Calculated properties

## restructured form of amorphous InGaZnO4 with OH, subsequently with OH swapped for Cl at 5.2/nm², recoil ejection of GaCl from the surface, kick along the outward normal to the group GaCl as a whole with ligands that it shared with its neighbours, which has 3 Ga-O and 1 Cl-In bonds to the surface and whose Ga lies 3.27 Å below the highest atom, 1.16 nm² cell at 0 K, one trajectory after a recoil of 15.49 eV
r2SCAN molecular dynamics results
remark: a learned potential made the glass
force pulling the GaCl back (at 97.3 fs): 1.88 eV/Å
force pulling the GaCl back (at 119.8 fs): 1.24 eV/Å
force pulling the GaCl back (at 145.3 fs): 0.54 eV/Å
force pulling the GaCl back (at 172.3 fs): 0.08 eV/Å
force pulling the GaCl back (at 199.3 fs): 0.07 eV/Å